Computed values

Task: estimate the ωB97X-D3(BJ) result for the pre-reactive complex for the protonolysis reaction WBr₄F + HF → WBr₃F₂ + HBr in the gas phase (doublet state).
Answer: H-Br bond distance (bond that forms during the reaction) 2.46 Å and H-Br Mayer bond order (bond formed by the reaction) 0.06